Simulation summary

We ran DFT-r2SCAN on monoclinic Sc10BC (space group #12) (remark: doubtful: it includes the strain energy of another functional's geometry) and found that its E_mix (ref. Sc5C and Sc5B, both R-3m) is 4.047 meV per atom.